At the r2SCAN+rVV10 level, a Sn3Ti2O10(010) slab (Cmm2, #35) shows a surface energy σ of 1.16 J/m^2.